Q: What does rev-vdW-DF2 give for RuW$_{4}$ [No. 139]?
A: The theoretical band gap is 0.00 eV.

Q: What does r2SCAN+SOC give for Cd$_{2}$Cs$_{2}$SPo$_{2}$ [No. 12]?
A: The electron effective mass is 0.16 electron masses.

Task: estimate the HSE06+D3(BJ) result for Sc$_{2}$CF$_{2}$ [No. 164].
Answer: theoretical band gap 1.87 eV

Task: estimate the PBEsol result for AlCo$_{2}$FeC [No. 123] (+1% biaxial strain parallel to (100)) (remark: without LO-TO splitting).
Answer: highest zone-center phonon 719 cm⁻¹

Q: What does r²SCAN give for Sn$_{2}$AuAg [No. 123]?
A: The formation energy is 0.14 eV per atom.

Task: estimate the r²SCAN result for Co1 Ge4 Hf2 Ti1 V4 [Amm2] (at 10 GPa).
Answer: lattice constant a 5.046 Å, lattice constant b 5.048 Å, lattice constant c 13.79 Å, density 9.057 g/cm³, mean distance to the nearest neighbour 2.539 Å and shortest distance from Hf to its first shell of neighbours 2.579 Å

Task: estimate the LDA result for Zn$_{3}$Pb$_{3}$Te$_{4}$Se$_{2}$ [No. 1].
Answer: hole mass (harmonic mean over directions) 0.325 m_e

Task: estimate the GFN1-xTB (tight binding) result for ordered AlP$_{0.25}$As$_{0.5}$Sb$_{0.25}$ [No. 160] (remark: without LO-TO splitting).
Answer: highest zone-center phonon 408 cm⁻¹

Task: estimate the HSE06 result for CuRu$_{4}$Ta$_{3}$ [No. 47] (ε_[001] = +4.5%, uniaxial).
Answer: volume 15.3 Å³ per atom

Q: What does r²SCAN give for GaInZn$_{4}$O$_{7}$ [No. 194] (ε_[1-100] = +2%, uniaxial)?
A: The mean transverse strain is -0.693 %.

Q: What does r²SCAN give for Sn$_{2}$Ni$_{2}$ScLa [No. 164]?
A: The volume is 20.9 Å³ per atom.

Task: estimate the vdW-DF-cx result for BaAs$_{2}$Bi [No. 12] (remark: doubtful: it includes the strain energy of another functional's geometry).
Answer: formation energy -0.53 eV per atom

Q: What does HSE06 give for Zn$_{4}$BeS$_{3}$Te$_{2}$ [No. 160] (+2% (10-10) biaxial strain, out-of-plane dimension fixed)?
A: The lowest optical phonon at the zone centre (negative if imaginary) is 36.92 cm⁻¹.

Q: What does HSE06 give for Zn$_{2}$Ni$_{2}$Ge [No. 164]?
A: The elastic constant C44 is 51.06 GPa, the Poisson's ratio (Hill average) is 0.317, the longitudinal speed of sound in a polycrystal is 5.080 km/s, the transverse speed of sound in a polycrystal is 2.632 km/s and the elastic Debye temperature is 367.1 K.

Q: What does evGW@r2SCAN give for BeK$_{2}$O$_{2}$ [No. 139]?
A: The theoretical smallest direct gap is 6.212 eV.

Task: estimate the HSE06+D3(BJ) result for ZrHf$_{2}$S$_{5}$Se [No. 8].
Answer: volume 21.7 Å³ per atom

Task: estimate the PBEsol result for Zn$_{3}$AuPd$_{2}$ [No. 123].
Answer: density of states within about 0.2 eV of the Fermi level 0.275 states/eV per atom, shear modulus (Hill average) 32.86 GPa, Young's modulus (Hill average) 92.13 GPa, elastic constant C11 205.9 GPa, elastic constant C12 117.5 GPa and elastic constant C13 152.5 GPa

Task: estimate the rSCAN result for RbLiH2Cl4 [I422].
Answer: volume 22.2 Å³ per atom

Task: estimate the MACE-MPA-0 (machine-learned potential) result for weberite Sr$_{2}$Sb$_{2}$O$_{7}$.
Answer: lowest optical phonon at the zone centre (negative if imaginary) 49.13 cm⁻¹

Q: What does r²SCAN give for ordered Cs$_{0.5}$Rb$_{0.5}$NaCdO$_{2}$ [No. 8]?
A: The static dielectric constant is 12.2.

Task: estimate the PET-OMAD-S (machine-learned potential) result for Rh$_{3}$Ca$_{2}$As [No. 166] (+1% (0001) biaxial strain, out-of-plane dimension fixed).
Answer: lowest optical phonon at the zone centre (negative if imaginary) 92.32 cm⁻¹

Q: What does r²SCAN give for ZrSc$_{2}$N$_{3}$ [No. 71] (ε_[010] = -0.5%, uniaxial)?
A: The lattice constant a is 3.206 Å, the lattice constant b is 4.494 Å, the lattice constant c is 9.615 Å, the density is 5.350 g/cm³, the mean distance to the nearest neighbour is 2.247 Å and the shortest distance from N to its first shell of neighbours is 2.247 Å.

Task: estimate the PBEsol result for L12 Co$_{3}$Pt.
Answer: volume 11.7 Å³ per atom

Q: What does PET-OMAD-S (machine-learned potential) give for Au$_{4}$CaSb$_{2}$ [No. 166]?
A: The shear modulus (Hill average) is 5.83 GPa, the Young's modulus (Hill average) is 16.99 GPa, the elastic constant C11 is 103.8 GPa, the elastic constant C12 is 85.16 GPa, the elastic constant C13 is 36.89 GPa and the elastic constant C33 is 81.71 GPa.

Task: estimate the PBEsol result for SnInAg$_{2}$Sb$_{2}$ [No. 8] (remark: doubtful: the k-mesh, or the interpolation on it, may be too coarse).
Answer: density of states within about 0.4 eV of the Fermi level 0.401 states/eV per atom and highest zone-centre vibration of the computed cell 158.7 cm⁻¹

Q: What does HISS give for HgCd3S3Se [R3m]?
A: The theoretical band gap is 1.58 eV.

Task: estimate the PBEsol result for Na3CdF6 [R3].
Answer: volume 14.2 Å³ per atom

Task: estimate the r²SCAN result for Si$_{2}$CGe [No. 156].
Answer: lattice constant a 3.459 Å, lattice constant c 17.64 Å, density 3.838 g/cm³ and mean distance to the nearest neighbour 2.052 Å

Q: What does PBEsol give for scheelite-type MoCaO$_{4}$ [No. 88] (+1% biaxial strain parallel to (110))?
A: The static dielectric constant is 12.1.
When unstrained MoCaO4 (I41/a) is measured, the static permittivity is 9.5 (ceramic, microwave, sintered with Y2O3-Li2O aid at 775 C).

Task: estimate the HSE06 result for CoNiCuSn2 [P3m1] (on the lattice of CoNiCuAl2).
Answer: theoretical band gap 0.00 eV

Q: What does PBEsol give for Hg$_{2}$SnMgS$_{4}$ [No. 8]?
A: The mean distance from the Sn site to its 4 nearest neighbours is 2.740 Å.

Task: estimate the r²SCAN result for 2H-AlAuO$_{2}$.
Answer: formation energy -2.13 eV per atom